Computed values

crystal & space group & theory & computed bandgap [eV] \\
\hline
Cs2RbAu3 & P4/mmm, #123 & r2SCAN & 1.0 \\